* LiCuO2 (space group P41212, #92): r²SCAN+rVV10 volume 8.7 Å³ per atom
* NaZnNi2O4 (space group C2/m), compare: mixture: RPBE DFT-RPBE band gap energy E_g 0.08 eV
* YRu2B2C (space group I4/mmm, #139): DFT (PBE) magnetic moment 0.00 μB/atom
* NaAlTe2 (space group I4/mcm, #140): r²SCAN+rVV10 formation energy per atom -0.81 eV atom⁻¹
* YTe (space group P63/mmc): r2SCAN meta-GGA ρ_calc 6.05 g/cm^3, cohesive energy 4.73 eV atom⁻¹, total DOS at the Fermi energy 0.621 per eV per atom
* ThPoO4 (space group I41/a, #88): r2SCAN meta-GGA magnetic moment 0.00 μB/atom
* PbLaAlS4 (space group P21, #4): r2SCAN meta-GGA ρ_calc 4.50 g/cm^3, cohesive energy 4.71 eV atom⁻¹
* CeThN2Te (space group Cmmm, #65): r2SCAN meta-GGA formation energy per atom -1.94 eV atom⁻¹
* Li3ICl6 (space group P-1, #2): r²SCAN, of the electrons alone birefringence δ 0.382, index of refraction 1.788
* LiAg3 (space group P63/mmc, #194): r2SCAN meta-GGA ρ_calc 8.26 g/cm^3, cohesive energy 2.66 eV atom⁻¹, total DOS at the Fermi energy 0.305 per eV per atom
* HgP2Br2 (space group P21, #4): r²SCAN+rVV10 magnetic moment 0.00 μB/atom
* IrSbTe (space group Pmn21, #31): r²SCAN+rVV10 magnetic moment 0.00 μB/atom